MgCo2B2 (space group I4/mmm), (100) surface, 3.4 Å film / SevenNet-l3i5 (machine-learned potential) / surface energy 1.9 J/m2
tetragonal ordered PbS0.5Se0.5 (space group I4_1/amd) / DFT-HSE06 / formation energy -0.6 eV/atom
tetragonal ordered KLiS0.5Se0.5 (space group P4mm), P substituting for S, site fraction 1/4 / rMS-RPBEl / net spin moment of the cell 1 μB / largest spin moment on one atom 0.305 μB
BaPd2Sb2, (100) film, about 7 Å thick, with Pt for the outermost Pd / DFT-r2SCAN / work function 3.8 eV
famatinite Cu3SbS4, Sn substituting for S, 12.5% Sn doping / DFT-PBEsol / density of states within about 0.4 eV of the Fermi level 0.189 states/eV per atom
tetragonal platinum monoboride (PtB) (space group I4/mmm), (100) facet, 5.7-Å-thick slab / HISS+SOC (remark: doubtful) / work function 5.0 eV
orthorhombic GeSi6C (space group Amm2) / DFT-r2SCAN / density of states within about 0.4 eV of the Fermi level 0.093 states/eV per atom
tetragonal Ba2TaRuO6 (space group P4/mmm), P substituting for O (next to 2 Ta), site fraction 1/24 / optB86b-vdW (remark: doubtful: it includes the strain energy of another functional's geometry) / substitution energy 8.1 eV